Relaxed structures from a DFT study of the reaction H2O(g) → OH* + H* (dissociative adsorption; OH goes to the Ga atom and H to the As atom) at the two atoms of one dimer (bare Ga and bare As) on clean GaAs(001)-c(4×4)α

They can include metastable forms and reference structures, such as a clean host or a free molecule. Learned potentials proposed many of the starting structures, and made any amorphous part.

A slab (As35Ga27H14O), relaxed in r2SCAN+rVV10 with the first 28 atoms held:
77
Lattice="11.2954 0 0 0 11.2954 0 0 0 25" pbc="T T F"
H 0.589 0.589 6
H 6.237 0.589 6
H 2.235 2.235 6
H 7.882 2.235 6
H 5.058 5.058 6
H 10.706 5.058 6
H 0.589 6.237 6
H 6.237 6.237 6
H 2.235 7.882 6
H 7.882 7.882 6
H 5.058 10.706 6
H 10.706 10.706 6
As 1.412 1.412 6.994
As 7.06 1.412 6.994
As 4.236 4.236 6.994
As 9.883 4.236 6.994
As 1.412 7.06 6.994
As 7.06 7.06 6.994
As 4.236 9.883 6.994
As 9.883 9.883 6.994
Ga 2.824 0 8.406
Ga 8.472 0 8.406
Ga 0 2.824 8.406
Ga 5.648 2.824 8.406
Ga 2.824 5.648 8.406
Ga 8.472 5.648 8.406
Ga 0 8.472 8.406
Ga 5.648 8.472 8.406
As 9.877 1.436 9.815
As 4.233 1.46 9.819
As 1.46 4.233 9.82
As 7.097 4.203 9.814
As 4.203 7.098 9.814
As 9.886 7.106 9.822
As 1.435 9.876 9.815
As 7.105 9.886 9.822
Ga 0.025 0.025 11.224
Ga 5.697 0.054 11.206
Ga 5.616 5.616 11.166
Ga 0.054 5.699 11.206
Ga 2.903 2.903 11.272
Ga 8.556 2.881 11.26
Ga 2.882 8.557 11.261
Ga 8.598 8.598 11.259
As 7.083 7.085 12.442
As 1.463 1.461 12.598
As 10.022 4.238 12.633
As 4.238 10.024 12.634
As 7.129 1.457 12.659
As 1.459 7.129 12.66
As 4.272 4.273 12.756
As 9.971 9.97 12.767
Ga 8.468 5.662 13.812
Ga 5.657 8.467 13.813
Ga 2.838 0.156 14.128
Ga 5.643 2.734 14.127
Ga 0.158 2.838 14.124
Ga 2.733 5.642 14.13
Ga 8.658 0.252 14.167
Ga 0.255 8.66 14.168
As 9.85 7.098 15.252
As 7.094 9.851 15.254
As 7.129 4.328 15.433
As 4.323 7.136 15.432
As 10.172 1.397 15.709
As 4.238 1.467 15.678
As 1.465 4.235 15.679
As 1.397 10.174 15.714
Ga 9.32 3.579 16.109
Ga 3.578 9.321 16.129
Ga 6.457 6.474 16.342
As 10.869 5.413 16.779
As 8.197 8.196 16.771
As 5.414 10.875 16.784
H 5.455 5.064 18.353
O 5.918 5.912 18.37
H 6.693 5.785 18.93
